{"compound": "wurtzite beryllium sulfide", "space_group": "#186", "system": "at 1.5 GPa", "method": "HSEsol", "calculated smallest direct gap [eV]": 6.166}